Computed values

With r²SCAN, we obtain for NdIrGe (space group Pnma) a volume of 19.9 Å³ per atom.
With rev-vdW-DF2, we obtain for Ge1 In1 Te3 (space group P-31m) a volume of 31.9 Å³ per atom.
With r²SCAN, we obtain for AgMg2AlTe4 (space group Pmn21) a volume of 32.3 Å³ per atom.
With optB86b-vdW, we obtain for Se3 Tl2 (space group C2/c) a volume of 27.6 Å³ per atom.